We ran r2SCAN, from the optical spectrum on Zr2TaTe6 (space group C2/m) and found that its plasma energy of the free electrons is 2.82 eV.